compound & symmetry & case & method & reflectivity difference ΔR between polarisations at λ = 1550 nm [points] \\
\hline
Mg$_2$ScS$_3$ & P$\bar{3}$m1 & - & r²SCAN+rVV10 & 77 \\
KB$_4$N$_4$ & R3m & - & r²SCAN+rVV10 & 88 \\
Ba$_3$LaZr$_2$Ti$_2$N$_8$ & C2/m & - & r²SCAN+rVV10 & 62 \\
GaB4N4 & P-6m2 & - & r²SCAN+rVV10 & 80 \\
Ba$_5$Zr$_2$Ti$_2$NbN$_{10}$ & P4 & wavelength: 1550, thickness: 10 & r²SCAN+rVV10 & 51 \\